We ran HSE06+D3 on monoclinic Cs₃LiAg₂TeS₂ in P2₁/m, no. 11 and found that its calculated E_gap is 2.1 eV. When Pt2B in P-3m1 is calculated with r2SCAN, the modulus of rigidity is 54 GPa and the Young's modulus is 149 GPa. We ran r2SCAN+rVV10 on NdY3S6 in P21/m and found that its volume per atom is 22 Å^3/atom. When rhombohedral Ag₈Ir₈O₂₇ in R3m, no. 160 is calculated with r2SCAN, the volume per atom is 12 Å^3/atom. When triclinic ordered SrSmGa₀.₇₅Al₀.₂₅O₄ in P1̄, no. 2 is calculated with r2SCAN, the volume per atom is 13 Å^3/atom. When the (112̄0) surface of trigonal Cr₂B₉P₁₃ in P3m1, no. 156 (non-spin-polarized) is calculated with r2SCAN, the surface energy per unit area is 2.0 J/m². When tetragonal FePd₅Pt₄Cu₂ in P4/mmm, no. 123 is calculated with r2SCAN, the volumetric mass density is 14.41 g/cm³, the formation energy ΔEcp relative to the most competing phases is 14 meV per atom, the cohesive energy per atom is 4.79 eV/atom and the N(EF) is 0.93 per eV per atom. We ran r2SCAN on monoclinic Gd₈MnTa₇O₃₂ in C2, no. 5 and found that its bulk modulus is 159 GPa.